Computed values

Formula	Symmetry	Case	Functional	Calculated energy band gap [eV]
Sc2FeZn4Ge2	I4/mmm, No. 139	same cell size and shape as Sc2FeAl4Ge2	HISS	0.00
MgPtNiIn	F-43m, No. 216	pressure: 2 GPa	hybrid DFT (HSE06)	0.00
Nb4MoIr3	I4/mmm, No. 139	-	MVS	0.00
Cu2TiN2	P-3m1, No. 164	-	HISS	0.00